Computed values

[r2SCAN meta-GGA] ZrCu (Pm-3m): spectral reflectance R(λ) at 450 nm = 41 %, spectral reflectance R(λ) at 550 nm = 49 %, spectral reflectance R(λ) at 633 nm = 51 %, spectral reflectance R(λ) at 650 nm = 53 %
[r2SCAN meta-GGA] La7Mg (Fm-3m, No. 225): shortest La–La bond length = 3.67 angstrom, nearest-neighbour bond length d(La–Mg) = 3.67 angstrom